DFT results

According to HSE06 on r2SCAN geometries, an H atom (neighbours Ga at 1.60 Å (which has 3 O), Zn at 2.05 Å (4 O); nearest O at 2.78 and 2.83 Å) at interstitial H (charge -1; as H on metal; nearest metals Ga at 1.6 Å, Zn at 2.1 Å, Ga at 3.2 Å, Zn at 3.4 Å and In at 3.7 Å) in low-density a-InGaZnO4 (ρ = 4.75 g/cm³) (remark: such values missed their lab check, which had only other elements; a learned potential made the glass; usually not the lowest form at this charge) has an electric quadrupole coupling constant C_Q of the ²H nucleus of 0.066 MHz and an asymmetry parameter η of the electric field gradient tensor of 0.23. At the r2SCAN+rVV10 level, the reaction Mo(PhEt)2 → C16H19Mo* + H* (by C-H scission, on the surface's metal atoms; Mo(PhEt)2 = bis(ethylbenzene)molybdenum) at a full inhibitor layer of aniline (bound by aniline → C6H6N* + ½ H2; 4.5 per nm²), less one molecule per cell, on bare TiN(100) (1.78 nm² cell) (remark: other bonds change too) shows a Bader atomic charge of the C atom taking part in the reaction, at the transition state of -0.39 e and a Bader atomic charge of the H atom taking part in the reaction, at the transition state of 0.43 e. At the r2SCAN with HSE06 band edges level, As(i) in Al5Y3O12 garnet (under the most favourable growth conditions for the dopant, Δμ_As = 0 eV relative to the elemental phase) (remark: a lower state may be missing; an unsure finite-size correction; not checked against measurements) shows a defect formation energy of the +5 charge state for E_F at the valence band edge of -5.83 eV, a defect formation energy of the +4 charge state for E_F at the valence band edge of -3.97 eV, a defect formation energy of the +3 charge state for E_F at the valence band edge of -2.94 eV and a defect formation energy with E_F halfway between the VBM and CBM of 6.44 eV. At the HSE06 on r2SCAN geometries level, an O atom (neighbours Ga at 1.81 Å (which has 4 O), Ga at 1.85 Å (4 O), In at 2.15 Å (5 O); 2.57 Å from the defect) at interstitial H (charge 0; as H on metal; nearest metals Ga at 2.2 Å, Ga at 2.9 Å, In at 3.1 Å, Ga at 3.3 Å and Ga at 3.3 Å) in amorphous InGaO_x (In/Ga = 1/5) (remark: a learned potential made the glass; the structure isn't a minimum in HSE06; this form is never the stable one in HSE06) shows an integrated s spin density within the atom's PAW sphere of 0.002 electrons and a p-projected spin density integrated over the atomic PAW sphere of 0.038 electrons. At the spin-polarized r2SCAN+rVV10 on geometries relaxed without spin level, a shorted metal-ferroelectric-metal structure of Pca2_1 Hf0.5Zr0.5O2(001) with Nb-terminated NbN(111) as top and bottom electrodes (ordered alloy, 8 cation layers thick, NbN (NaCl structure) strained to the film's in-plane lattice, single-domain state, abrupt interfaces, polarization zero at cubic fluorite) (remark: the same calculation in r2SCAN+rVV10 missed its lab check; an electrode reconstructed; includes any change in the interface's bonding) shows a switching-induced shift of the electron injection barrier (P away from minus toward the electrode) of 0.61 eV. At the PBEsol level, perovskite SrTiO3 with 1 Hf for Ti in 4 formula units ((001) film clamped to the lattice of LaNiO3, space group P4) (remark: not checked against measurements; for one orientation of the dopants) shows a lowest zone-centre optical mode frequency (20-atom cell, LO–TO splitting neglected) of 100 cm⁻¹ and an ω_max(Γ) (optical modes, 20-atom cell, no LO-TO splitting) of 865 cm⁻¹. At the HSE06-D3(BJ)//r2SCAN+rVV10 level, the reaction Ru(PhEt)(Et-chd) → Ru(PhEt)* + Et-chd (Ru(PhEt)(Et-chd) = (1-ethyl-1,4-cyclohexadiene)(ethylbenzene)ruthenium) at a full inhibitor layer of bis(dimethylamino)dimethylsilane (bound by SiMe2(NMe2)2 + H* → SiC4H12N* + C2H7N; 0.7 per nm²) on SiOCH model surface of methylated a-SiO2 (2.8 Si-CH3/nm², 1.4 OH/nm²) (1.45 nm² surface unit cell) (remark: not checked against measurements; a spectator ligand has slipped on or left its metal; one patch of a glass that a learned potential made; the slab may have a lower form) shows a ΔE_r for non-interacting reactants going to non-interacting products of 3.14 eV. At the r2SCAN+rVV10//rev-vdW-DF2 level, the dissociation of adsorbed CHCHO into adsorbed CCHO and H on Mo(321) (remark: the same calculation in rev-vdW-DF2 missed its lab check) shows a forward activation barrier from the adsorbed reactant of 0.36 eV. According to r2SCAN+rVV10, HfO2:(La,F) in the polar Pca2₁ phase, 3.12% cation-site La and 1.56% anion-site F (zero stress, single Hf31LaO63F SQS, single domain, axis 1 ∥ long axis, axis 3 ∥ P (fluorite reference)) (remark: not checked against measurements) has a 33 component of the piezoelectric stress tensor e of -1.44 C m⁻², a 31 component of the piezoelectric stress tensor e of -1.57 C m⁻², a 32 component of the piezoelectric stress tensor e of -1.40 C m⁻², a 15 component of the piezoelectric stress tensor e of -0.22 C m⁻² and a 24 component of the piezoelectric stress tensor e of 0.63 C m⁻². At the r2SCAN on PBEsol geometries level, randomly located hydrogen interstitial defects (H_i) in AlNi (Pm-3m) (c = 2.8/100 per lattice site) shows a N(E_F) of 0.35 states/(eV atom). According to transition-state theory on r2SCAN+rVV10, the reaction B-N + HF → B-F + H-N of one molecule with one B-N bond in amorphous SiBCN with 8% H (modelled as Si28B24N54C8H10) (at one 1.51 Å bond picked as typical, with the attacked B bonded to 2 N and 1 C, and the leaving N to 1 B and 2 Si at angles of 124° and 140° to the bond) (remark: not checked against measurements; the glass is a bond-switching model; this glass's gap and easiest reactions may be those of defects; the attacked bond doesn't fully break; no tunnelling or back reaction) has a log10 of the rate constant in s⁻¹ from the pre-reaction complex at 400 °C of 10.4, a log10 of the reaction rate per bond in s⁻¹ at 400 °C, in equilibrium with the gas at 1 bar of 0.7, a log10 of the rate constant in s⁻¹ from the pre-reaction complex at 900 °C of 11.6 and a log10 of the reaction rate per bond in s⁻¹ at 900 °C, in equilibrium with the gas at 1 bar of 2.9. According to ωB97M-V//ωB97X-D3(BJ), the gas-phase dissociative ionization e⁻ + SiMe2I → SiMe2⁺ + I + 2 e⁻ (remark: not checked against measurements) has a minimum energy thermochemically required for the reaction at 0 K of 9.90 eV. According to r2SCAN+rVV10, a 6-atom cobalt cluster on the bare (001) face of β-Mo2N (lowest-energy structure found, unreacted with the surface) (remark: this method missed its lab check; rests on an intact structure that is metastable against reacting with the surface; the slab's magnetism may be an artefact; a cluster changed between flat and heaped in this method; the flat form isn't level) has a dissociation energy into adsorbed 4-atom and 2-atom clusters of 0.62 eV and a dissociation energy into adsorbed 3-atom and 3-atom clusters of 0.37 eV. According to r2SCAN with a full core hole, an O atom (neighbours Ga at 1.91 Å (which has 4 O), In at 2.18 Å (5 O), In at 2.29 Å (6 O), In at 2.36 Å (6 O); 3.76 Å from the defect) at an O vacancy (charge +2; the missing O was bonded to 2 In and 2 Ga; nearest metals In at 2.2 Å, Ga at 2.4 Å, In at 2.5 Å, Ga at 2.6 Å and Ga at 3.4 Å) in amorphous InGaO_x (In/Ga = 3/1) (remark: such values missed their lab check; a learned potential made the glass; includes a lasting rearrangement of the glass) has a defect-induced shift of the same atom's O K-edge onset of 0.11 eV and a centre-of-gravity shift of the O K-edge absorption spectrum with respect to the same atom in the defect-free cell of -0.23 eV. At the CCSD(T)//ωB97X-D3(BJ) level, the gas-phase dissociative electron attachment e⁻ + SiCl3(OMe) → SiCl2(OMe)⁻ + Cl (remark: not checked against measurements) shows a minimum energy thermochemically required for the reaction at 0 K of 2.27 eV. According to r2SCAN+rVV10, the reaction Cl* + H* → HCl(g) (recombinative desorption) at neighbouring atoms of two dimers in one row (Ge-Cl and Ge-H) on otherwise bare Ge(001)-(2×1) strained −1.5% in plane (surface cell area 2.48 nm²) has a ΔZPE‡ of -0.06 eV and a zero-point vibrational energy (ZPVE) correction to the reaction energy for forming the separated products of -0.05 eV. At the scalar-relativistic LDA level, an isolated system of one neutral potassium atom and one neutral chromium atom (ΔE = E_pair − ΣE_atom, lowest electronic state identified) (remark: not checked against measurements) shows a pair potential V(r) at r = 1.8 Å of 2.507 eV, a pair potential V(r) at r = 2 Å of 0.947 eV, a pair potential V(r) at r = 2.2 Å of 0.101 eV, a pair potential V(r) at r = 2.4 Å of -0.421 eV, a pair potential V(r) at r = 2.6 Å of -0.737 eV and a pair potential V(r) at r = 2.8 Å of -0.908 eV. According to r2SCAN with semicore states, a Ga atom (bonded to 4 O at 1.79 to 1.86 Å) (the lower in coupling of 2 such) in amorphous In-Ga-Zn oxide (In:Ga:Zn = 1:3:2) (defect-free, quenched sample 1) (remark: such values missed their lab check; a learned potential made the glass) has a quadrupole interaction constant C_Q of the ⁷¹Ga nucleus of -19.7 MHz. At the LAK + Boltzmann transport with a constant mean free path level, La3B2N4 (Immm) (r²SCAN geometry, a < b < c setting) (remark: the same calculation in r2SCAN missed its lab check; so anisotropic that a polycrystal's value can lie far from the mean) shows an effective carrier density derived from the magnitude of the averaged Hall coefficient at 295 K of 1.50 ×10²² cm⁻³ and a Hall mobility per nanometre of carrier mean free path (T = 295 K) of 0.910 cm² V⁻¹ s⁻¹. According to r2SCAN+rVV10, the 180° domain wall on (010) in polar orthorhombic (Pca21) HfO2 (with the tetragonal pattern reversed and the polar layers in register, which is locally Pbca, at -3% biaxial strain across the polar axis) has an average hafnium bond length within a domain of 2.117 Å, an average bond length of Hf at the domain wall of 2.116 Å and a mean bond length of Hf at the moving wall's transition state of 2.142 Å. At the r²SCAN level, mode I cleavage on (110) in Rh (Fm-3m) (interlayer spacing 1.34 Å at the cleavage plane) (remark: not checked against measurements; r2SCAN probably overstates the clean faces' magnetism) shows a relaxed work of separation W_sep in the 1×1 surface cell (both surfaces combined) of 5.25 J m⁻², an unrelaxed work of separation (both surfaces combined) of 5.46 J m⁻², a theoretical cohesive strength for rigid-block separation of 33.7 GPa, a separation δ at maximum traction of 0.55 Å and a rigid decohesion energy per bond crossing the cleavage plane of 0.58 eV. According to rev-vdW-DF2, the surface reaction SiH2F2_ads → SiH2F_ads + F_ads on NiSi(111), Ni/Si termination has a d_TS(Si-F), breaking bond of 1.83 Å, a magnitude of the TS imaginary frequency with the slab atoms held fixed of 202 cm⁻¹, a net Bader charge on the adsorbate in the activated complex of -0.33 e and a ZPE correction to the forward barrier of -0.04 eV. According to r2SCAN+rVV10, Sc dopant on the Hf site at the 180° (010) domain wall in orthorhombic Pca2_1 HfO2 (opposite tetragonal-mode signs in the two domains, no polar-layer offset (locally Pbca), q = -1, defect at nonpolar parent coordinates (0, 0, 0), 53 Å² of DW per defect) (remark: not checked against measurements; uncorrected for its images' field, which can attract the wall) has a binding energy of the defect to the domain wall, positive for attraction of 0.018 eV and an abs(E_domain 1 − E_domain 2) of the defect of 0.000 eV. According to PBEsol ΔSCF on r2SCAN+rVV10 geometries, a C atom (bonded to 3 F and C) of intact adsorbed CF3COOH on bare C54-TiSi2(001) (coverage 0.64 per nm²) (remark: its lab check passed, but had no case like this; the thin slab distorts; the surface is metastable, as it has a lower form) has a C 1s binding energy (referenced to the Fermi level, calibrated to one measured line) of 292.23 eV.